SrVP2O8 in C2/m by BEEF-vdW → largest local magnetic moment (spin contribution) 0.980 μ_B